First-principles data

* lanthanum rhodium germanide (LaRhGe) (P21/c): DFT-r2SCAN electric field gradient (EFG) Vzz at lanthanum nuclei -6.89 ×10²¹ V/m², asymmetry parameter η of the La EFG tensor 0.77, La quadrupolar coupling magnitude 34.3 MHz, highest ν_NQR(La) 6.89 MHz, electric field gradient (EFG) Vzz at rhodium nuclei 5.31 ×10²¹ V/m², asymmetry parameter η of the Rh EFG tensor 0.74
* lanthanum indium nitride (La2InN) (Cmcm): DFT-r2SCAN electric field gradient (EFG) Vzz at indium nuclei 9.61 ×10²¹ V/m², asymmetry parameter η of the In EFG tensor 0.62, In quadrupolar coupling magnitude 179 MHz, highest ν_NQR(In) 29.0 MHz, electric field gradient (EFG) Vzz at nitrogen nuclei -1.22 ×10²¹ V/m², asymmetry parameter η of the N EFG tensor 0.32
* Ba2SiTe4 (Pnma): r²SCAN+rVV10 electric field gradient (EFG) Vzz at silicon nuclei 0.41 ×10²¹ V/m², asymmetry parameter η of the Si EFG tensor 0.04
* sodium manganese zirconium selenide (Na3Mn2ZrSe6) (C2/m): DFT-r2SCAN electric field gradient (EFG) Vzz at manganese nuclei 0.63 ×10²¹ V/m², asymmetry parameter η of the Mn EFG tensor 0.03, Mn quadrupolar coupling magnitude 5.01 MHz, highest ν_NQR(Mn) 1.50 MHz, electric field gradient (EFG) Vzz at zirconium nuclei 2.78 ×10²¹ V/m², asymmetry parameter η of the Zr EFG tensor 0.09
* La7CoPt4 (Cm): DFT-r2SCAN electric field gradient (EFG) Vzz at cobalt nuclei -0.92 ×10²¹ V/m², asymmetry parameter η of the Co EFG tensor 0.02, Co quadrupolar coupling magnitude 9.39 MHz, highest ν_NQR(Co) 2.01 MHz
* thallium mercury palladium fluoride (Tl2HgPdF6) (Fm-3m): DFT-r2SCAN electric field gradient (EFG) Vzz at thallium nuclei -0.25 ×10²¹ V/m², asymmetry parameter η of the Tl EFG tensor 0.00, electric field gradient (EFG) Vzz at fluorine nuclei 12.9 ×10²¹ V/m², asymmetry parameter η of the F EFG tensor 0.00
* Ti5NbBi2 (I4/mmm): DFT-r2SCAN electric field gradient (EFG) Vzz at niobium nuclei 10.6 ×10²¹ V/m², asymmetry parameter η of the Nb EFG tensor 0.01, Nb quadrupolar coupling magnitude 81.7 MHz, highest ν_NQR(Nb) 13.6 MHz, electric field gradient (EFG) Vzz at bismuth nuclei -2.91 ×10²¹ V/m², asymmetry parameter η of the Bi EFG tensor 0.11
* Hf3Co2Cu intermetallic (Cmmm): DFT-r2SCAN electric field gradient (EFG) Vzz at cobalt nuclei -0.27 ×10²¹ V/m², asymmetry parameter η of the Co EFG tensor 0.59, Co quadrupolar coupling magnitude 2.75 MHz, highest ν_NQR(Co) 0.567 MHz, electric field gradient (EFG) Vzz at copper nuclei 0.04 ×10²¹ V/m²
* NiSnS (Pca21): DFT-r2SCAN electric field gradient (EFG) Vzz at nickel nuclei -2.03 ×10²¹ V/m², asymmetry parameter η of the Ni EFG tensor 0.84, Ni quadrupolar coupling magnitude 7.97 MHz, highest ν_NQR(Ni) 4.43 MHz, electric field gradient (EFG) Vzz at tin nuclei 15.0 ×10²¹ V/m², asymmetry parameter η of the Sn EFG tensor 0.33
* La2YPt2 intermetallic (P4/mbm): DFT-r2SCAN electric field gradient (EFG) Vzz at lanthanum nuclei 7.20 ×10²¹ V/m², asymmetry parameter η of the La EFG tensor 0.97, La quadrupolar coupling magnitude 35.8 MHz, highest ν_NQR(La) 6.90 MHz, electric field gradient (EFG) Vzz at yttrium nuclei 5.51 ×10²¹ V/m², asymmetry parameter η of the Y EFG tensor 0.00
* Ti4Ru5Ga intermetallic (P4/mmm): DFT-r2SCAN electric field gradient (EFG) Vzz at gallium nuclei -3.33 ×10²¹ V/m², asymmetry parameter η of the Ga EFG tensor 0.00, Ga quadrupolar coupling magnitude 13.8 MHz, highest ν_NQR(Ga) 6.89 MHz
* Ta8Tc intermetallic (I4/mmm): DFT-r2SCAN electric field gradient (EFG) Vzz at technetium nuclei 2.99 ×10²¹ V/m², asymmetry parameter η of the Tc EFG tensor 0.00, Tc quadrupolar coupling magnitude 9.32 MHz, highest ν_NQR(Tc) 1.55 MHz
* barium palladium arsenide (BaPdAs2) (Cmcm): DFT-r2SCAN electric field gradient (EFG) Vzz at barium nuclei -1.32 ×10²¹ V/m², asymmetry parameter η of the Ba EFG tensor 0.18, Ba quadrupolar coupling magnitude 7.54 MHz, highest ν_NQR(Ba) 3.79 MHz
* Hf2PtZn intermetallic (Amm2): DFT-r2SCAN electric field gradient (EFG) Vzz at zinc nuclei 4.97 ×10²¹ V/m², asymmetry parameter η of the Zn EFG tensor 0.21, Zn quadrupolar coupling magnitude 14.7 MHz, highest ν_NQR(Zn) 4.36 MHz
* CsK2BP2 (C2/c): r²SCAN+rVV10 electric field gradient (EFG) Vzz at cesium nuclei 6.29 ×10²¹ V/m², asymmetry parameter η of the Cs EFG tensor 0.83, Cs quadrupolar coupling magnitude 0.522 MHz, highest ν_NQR(Cs) 0.104 MHz, electric field gradient (EFG) Vzz at potassium nuclei -1.85 ×10²¹ V/m², asymmetry parameter η of the K EFG tensor 0.80
* rubidium sodium chromium bromide (Rb2NaCrBr6) (Fm-3m): r²SCAN+U+rVV10 electric field gradient (EFG) Vzz at rubidium nuclei 0.00 ×10²¹ V/m², electric field gradient (EFG) Vzz at sodium nuclei 0.00 ×10²¹ V/m², electric field gradient (EFG) Vzz at chromium nuclei -0.008 ×10²¹ V/m², asymmetry parameter η of the Cr EFG tensor 0.00, Cr quadrupolar coupling magnitude 0.030 MHz, highest ν_NQR(Cr) 0.015 MHz
* thallium silver manganese bromide (TlAgMn2Br8) (P-3): r²SCAN+U+rVV10 electric field gradient (EFG) Vzz at thallium nuclei -1.47 ×10²¹ V/m², asymmetry parameter η of the Tl EFG tensor 0.00, electric field gradient (EFG) Vzz at silver nuclei -1.16 ×10²¹ V/m², asymmetry parameter η of the Ag EFG tensor 0.00, electric field gradient (EFG) Vzz at manganese nuclei -0.22 ×10²¹ V/m², asymmetry parameter η of the Mn EFG tensor 0.00
* Li4AlCr3O8 (P2/m): r²SCAN+U electric field gradient (EFG) Vzz at aluminum nuclei 0.37 ×10²¹ V/m², asymmetry parameter η of the Al EFG tensor 0.51, Al quadrupolar coupling magnitude 1.29 MHz, highest ν_NQR(Al) 0.371 MHz
* CsLa3CBr6 (C2/m): r²SCAN+rVV10 electric field gradient (EFG) Vzz at cesium nuclei -1.04 ×10²¹ V/m², asymmetry parameter η of the Cs EFG tensor 0.69, Cs quadrupolar coupling magnitude 0.086 MHz, highest ν_NQR(Cs) 0.018 MHz, electric field gradient (EFG) Vzz at carbon nuclei -1.93 ×10²¹ V/m², asymmetry parameter η of the C EFG tensor 0.12
* Sc2PtGe2 (P4/mbm): DFT-r2SCAN electric field gradient (EFG) Vzz at scandium nuclei -2.09 ×10²¹ V/m², asymmetry parameter η of the Sc EFG tensor 0.38, Sc quadrupolar coupling magnitude 11.1 MHz, highest ν_NQR(Sc) 2.34 MHz, electric field gradient (EFG) Vzz at germanium nuclei -10.0 ×10²¹ V/m², asymmetry parameter η of the Ge EFG tensor 0.56
* TiWTc intermetallic (Cmcm): DFT-r2SCAN electric field gradient (EFG) Vzz at titanium nuclei -0.75 ×10²¹ V/m², asymmetry parameter η of the Ti EFG tensor 0.34, Ti quadrupolar coupling magnitude 4.47 MHz, highest ν_NQR(Ti) 0.946 MHz, electric field gradient (EFG) Vzz at tungsten nuclei 6.70 ×10²¹ V/m², asymmetry parameter η of the W EFG tensor 0.31
* C15H12ClN3O (P-1): r²SCAN+rVV10 electric field gradient (EFG) Vzz at oxygen nuclei -18.2 ×10²¹ V/m², asymmetry parameter η of the O EFG tensor 0.31, O quadrupolar coupling magnitude 11.3 MHz, highest ν_NQR(O) 3.32 MHz, electric field gradient (EFG) Vzz at chlorine nuclei 34.5 ×10²¹ V/m², asymmetry parameter η of the Cl EFG tensor 0.11
* Ba3Ir4Zn4 intermetallic (I-43m): DFT-r2SCAN electric field gradient (EFG) Vzz at barium nuclei -15.2 ×10²¹ V/m², asymmetry parameter η of the Ba EFG tensor 0.00, Ba quadrupolar coupling magnitude 87.0 MHz, highest ν_NQR(Ba) 43.5 MHz, electric field gradient (EFG) Vzz at zinc nuclei -9.96 ×10²¹ V/m², asymmetry parameter η of the Zn EFG tensor 0.00
* Zr5Pb3Se (P63/mcm): DFT-r2SCAN electric field gradient (EFG) Vzz at lead nuclei 25.6 ×10²¹ V/m², asymmetry parameter η of the Pb EFG tensor 0.53, electric field gradient (EFG) Vzz at selenium nuclei -6.98 ×10²¹ V/m², asymmetry parameter η of the Se EFG tensor 0.00